{"compound": "NaLiGa2S4", "space_group": "I-4", "method": "r2SCAN+D3(BJ)", "remark": "doubtful: it includes the strain energy of another functional's geometry", "mixing energy relative to NaGaS2 and LiGaS2 in the I-42d structure [meV/atom]": 21.98}